ZB gallium(III) arsenide, B atom occupying an As lattice site (B_As), charge state 0, C_3v symmetry; DFT (r2SCAN); mean distance from B to 3 Ga neighbours (for the defect's B, 64-site cell, one k-point): 2.087 Å; net spin moment: 0 μB